First-principles data

Formula  Symmetry  System  Theory  Remark  Result
monoclinic HfO$_2$  P2$_1$/c, monoclinic  Hf-site Rh ($\mathrm{Rh_{Hf}}$), N↑ − N↓ equivalent to 1 μB at q = 0 and 0 μB at q = -1  HISS  such values missed their lab check  PL FWHM (0 K, electron capture, initial charge 0) 0.55 eV
beta-Si3N4  P63/m  Sb on Si's site, net spin 1 μB at charge 0 and 0 μB at charge -1, in a metastable form at charge 0  DD-r2SCAN  it has rearranged away from the named sites; one charge is never the lowest (negative U); such values missed their lab check  PL FWHM (0 K, electron capture, initial charge 0) 0.69 eV; emission FWHM at 0 K for hole capture in charge state -1 0.66 eV
diamond cubic Si  Fd-3m, cubic  Ti in an interstitial position ($\mathrm{Ti_{i}}$), N↑ − N↓ equivalent to 3 μB at q = +1 and 2 μB at q = 0  hybrid DFT (HSE06)  this level is far from its measurements; such values missed their lab check  emission FWHM at 0 K for hole capture in charge state 0 0.09 eV
4H-SiC  P63mc  Pd on Si's site, on the hexagonal site of Si, net spin 2 μB at charge 0 and 3 μB at charge -1  hybrid DFT (HSE06)  such values missed their lab check  PL FWHM (0 K, electron capture, initial charge 0) 0.36 eV; emission FWHM at 0 K for hole capture in charge state -1 0.34 eV
hexagonal GaN  -  Ga-site Na ($\mathrm{Na_{Ga}}$), N↑ − N↓ equivalent to 1 μB at q = -1 and 0 μB at q = -2  DD-r2SCAN  such values missed their lab check  PL FWHM (0 K, electron capture, initial charge -1) 0.43 eV; emission FWHM at 0 K for hole capture in charge state -2 0.36 eV
low quartz (O$_2$Si)  -  O-site F ($\mathrm{F_{O}}$), total magnetic moment 1 μB for q = 0 and 0 μB for q = -1, metastable configuration at q = -1  hybrid DFT (HSE06)  one charge is never the lowest (negative U); such values missed their lab check  emission FWHM at 0 K for hole capture in charge state -1 0.70 eV
InGaZnO4  P2/m  Se on O's site, with its cations ordered, on the O site with 2 Ga + 2 Zn neighbours at a mean 2.03 Å, net spin 1 μB at charge +1 and 0 μB at charge 0, in a metastable form at charge 0  HISS  one charge is never the lowest (negative U); such values missed their lab check  PL FWHM (0 K, electron capture, initial charge +1) 0.45 eV; emission FWHM at 0 K for hole capture in charge state 0 0.41 eV
α-Al2O3  R-3c  Br on O's site, net spin 1 μB at charge +2 and 0 μB at charge +1, in a metastable form at charge +1  HISS  one charge is never the lowest (negative U); such values missed their lab check  PL FWHM (0 K, electron capture, initial charge +2) 0.75 eV
zinc-blende GeSi  -  Si-site Co ($\mathrm{Co_{Si}}$), chemically ordered alloy, total spin moment of 1 μ_B in the 0 charge state and 2 μ_B in the -1 charge state  DD-r2SCAN  may be a broken-symmetry spin state; such values missed their lab check  PL FWHM (0 K, electron capture, initial charge 0) 0.08 eV
monoclinic ZrO2  P21/c  Ru on Zr's site, net spin 3 μB at charge +1 and 2 μB at charge 0  DD-r2SCAN  the host also self-traps holes; such values missed their lab check  emission FWHM at 0 K for hole capture in charge state 0 0.51 eV